According to PBEsol, Cu3TeS3Cl (space group R3m, rhombohedral) (+3% biaxial strain in the (0001) plane) has a strain normal to the (0001) plane of -2.096 %.
According to PBEsol, ordered Cd0.5Zn0.5S0.75Se0.25 (space group P3m1, trigonal) (+1.5% biaxial strain in the (0001) plane) has a strain normal to the (0001) plane of -1.091 %.
According to rev-vdW-DF2, CuGeSb2S5 (space group P3m1) (-0.5% biaxial strain in the (0001) plane) has a strain normal to the (0001) plane of 0.509 %.
According to LDA, Fe2BiScO6 (space group R3, rhombohedral) (-3% biaxial strain in the (0001) plane) has a strain normal to the (0001) plane of 3.942 %.
According to PBEsol, VGaC2 (space group P3m1, trigonal) (+2.4% biaxial strain in the (0001) plane) (remark: doubtful) has a strain normal to the (0001) plane of -3.119 %.
At the PBE level, ordered Sn0.25Si0.25Ge0.5 (space group R-3m, rhombohedral) (+0.75% biaxial strain in the (0001) plane) shows a strain normal to the (0001) plane of -0.407 %.
At the PBE level, hexagonal LuSi2 (+1.5% biaxial strain in the (0001) plane) shows a strain normal to the (0001) plane of -1.108 %.
According to PBE+D3(BJ), InGaS2 (space group P-3m1) (-1.5% biaxial strain in the (0001) plane) has a strain normal to the (0001) plane of 0.863 %.
At the PBEsol level, MoZrLi2O4 (space group P-6m2, hexagonal) (+1.5% biaxial strain in the (0001) plane) (remark: doubtful) shows a strain normal to the (0001) plane of -0.725 %.
According to PBE, AlGaO3 (space group R3c, rhombohedral) (-1% biaxial strain in the (0001) plane) (remark: doubtful) has a strain normal to the (0001) plane of 0.596 %.
According to PBEsol, BiFe2AsO6 (space group R3, rhombohedral) (+3% biaxial strain in the (0001) plane) has a strain normal to the (0001) plane of -1.893 %.
At the PBE+D3(BJ) level, 2H-WSe2 (space group P6_3/mmc, hexagonal) (-1% biaxial strain in the (0001) plane) shows a strain normal to the (0001) plane of 0.403 %.
At the r2SCAN+D3(BJ) level, ReSTe (space group R3m, rhombohedral) (-1% biaxial strain in the (0001) plane) shows a strain normal to the (0001) plane of 1.084 %.
According to r2SCAN, ZrHfAl4C5 (space group R3m, rhombohedral) (+0.75% biaxial strain in the (0001) plane) has a strain normal to the (0001) plane of -0.291 %.
According to PBE+D3(BJ), Bi3SbTe6 (space group R3m, rhombohedral) (-1% biaxial strain in the (0001) plane) has a strain normal to the (0001) plane of 1.087 %.
At the r2SCAN level, Hf2WMo3N6 (space group P3m1) (-0.75% biaxial strain in the (0001) plane) shows a strain normal to the (0001) plane of 0.441 %.